At the DFT (r2SCAN) level, cubic VNi₂₀Al₂B₆ [Fm-3m, cubic] shows a ΔE_f of -0.37 eV/atom. At the DFT (r2SCAN) level, tetragonal DyPaO₄ [P4₂/mmc, tetragonal] shows a bulk modulus B of 215 GPa. At the DFT (r2SCAN) level, orthorhombic Nb₅N₆ [Cmmm, orthorhombic] shows a magnetization M of 0.00 μ_B/atom. At the DFT (r2SCAN) level, tetragonal GeIr₂O₆ [P4₂/mnm, tetragonal] shows a shear modulus of 122 GPa and an E-modulus of 321 GPa. According to hybrid DFT (HSE06), monoclinic TiGe₃Si₈N₁₆ [Pm, monoclinic] has a ΔE_f of -0.91 eV/atom. According to DFT (r2SCAN), Ni8Cu3ZnGa2Ge5 [Amm2] has a ΔE_f of -0.17 eV/atom. At the DFT (r2SCAN) level, Cs2NaYH3F3 [R3m] shows a bulk modulus B of 26 GPa. According to r²SCAN+rVV10, chalcopyrite CdSiAs₂ has a mean atomic volume of 23.7 Å^3/atom. At the DFT (PBEsol) level, Tl3CaCdTa3O14 [C2/c] shows a mean atomic volume of 13.1 Å^3/atom. According to hybrid DFT (HSE06), tetragonal Be₂PoTe [P-4m2, tetragonal] has a calculated band gap E_g of 2.06 eV. According to r²SCAN+rVV10, rhombohedral Ca₃Pb₄Se₇ [R-3m, rhombohedral] has a ΔE_f of -1.36 eV/atom. According to DFT (r2SCAN), the (301) surface of BaVO3Cl [Pnma] has a γ_surf of 0.47 J/m^2.